{"formula": "In2TeS2", "sg": "I41md, tetragonal", "xc": "r2SCAN+rVV10", "splitting of the top two valence bands [eV]": 0.00}
{"formula": "CH7N7O4", "sg": "P-1, triclinic", "xc": "r2SCAN+rVV10", "splitting of the top two valence bands [eV]": 0.17}
{"formula": "Sr2TaO3N", "sg": "Immm, orthorhombic", "xc": "r²SCAN", "splitting of the top two valence bands [eV]": 0.89}
{"formula": "NaGaH3", "sg": "P21/c, monoclinic", "xc": "r²SCAN", "splitting of the top two valence bands [eV]": 0.27}
{"formula": "tin diiodide", "sg": "P63mc, hexagonal", "xc": "r2SCAN+rVV10", "splitting of the top two valence bands [eV]": 0.45}
{"formula": "barium zinc orthosilicate", "sg": "P63, hexagonal", "xc": "r²SCAN", "splitting of the top two valence bands [eV]": 0.00}
{"formula": "C8H8N4S", "sg": "P-1, triclinic", "xc": "r2SCAN+rVV10", "splitting of the top two valence bands [eV]": 0.38}
{"formula": "strontium nitride fluoride", "sg": "Fd-3m, cubic", "xc": "r²SCAN", "splitting of the top two valence bands [eV]": 0.00}
{"formula": "silver pyrotungstate", "sg": "P-1, triclinic", "xc": "r²SCAN", "splitting of the top two valence bands [eV]": 0.16}
{"formula": "Na2ZnBe2O4", "sg": "C2/m, monoclinic", "xc": "r²SCAN", "splitting of the top two valence bands [eV]": 1.29}
{"formula": "Cs2Sr2(CO3)3", "sg": "I213", "xc": "r²SCAN", "splitting of the top two valence bands [eV]": 0.00}
{"formula": "PtS6Br2", "sg": "P-1, triclinic", "xc": "r2SCAN+rVV10", "splitting of the top two valence bands [eV]": 0.09}